DFT results

Q: What does r²SCAN give for In3Au2Ag6Pd [P3m1]?
A: The density of states within about 0.4 eV of the Fermi level is 0.282 states/eV per atom.

Q: What does SCAN give for CuSi [F-43m]?
A: The density of states within about 0.2 eV of the Fermi level is 0.590 states/eV per atom and the mean Fermi velocity is 9.201 10⁵ m/s.

Q: What does PBEsol give for Sn2AgNi3Sb [Cm] (at 4 GPa)?
A: The density of states within about 0.2 eV of the Fermi level is 0.442 states/eV per atom.

Q: What does SevenNet-l3i5 (machine-learned potential) give for Sc2MnCuPb4 [Amm2]?
A: The energy of formation is -0.06 eV/atom.

Q: What does PET-OMat-S (machine-learned potential) give for GaNiAgSc [P-3m1] (remark: without LO-TO splitting)?
A: The top optical phonon is 241 cm-1.

Q: What does PBEsol give for CoIr2Mo [Cmcm] (+1.5% biaxial strain in the (001) plane)?
A: The theoretical band gap is 0.00 eV.

Task: estimate the r²SCAN result for MnSr2CdO5 [Immm] (remark: not the ground state; doubtful).
Answer: hole mass (harmonic mean over directions) 2.213 m_e

Task: estimate the PET-OMat-S (machine-learned potential) result for Ru4VSc3 [R-3m] (-0.75% biaxial strain in the (0001) plane).
Answer: energy relative to the unstrained cell 1.177 meV/atom and mean in-plane stress, positive in tension -1.608 GPa

Task: estimate the HSEsol result for N2Se3O [Cc].
Answer: theoretical band gap 2.29 eV

Task: estimate the r²SCAN result for Fe2CrCSn [P4/mmm] (remark: doubtful).
Answer: shear modulus (Hill average) 54.44 GPa, Young's modulus (Hill average) 144.0 GPa, elastic constant C11 304.7 GPa, elastic constant C12 98.35 GPa, elastic constant C13 44.90 GPa and elastic constant C33 248.6 GPa

Q: What does PBEsol give for Ni4TiZrHfAs3P [Pm] (-2% biaxial strain in the (001) plane)?
A: The volume is 14.4 Å³/atom.

Q: What does PET-OMat-S (machine-learned potential) give for CsKMoBr6 [F-43m]?
A: The bulk modulus is 9 GPa.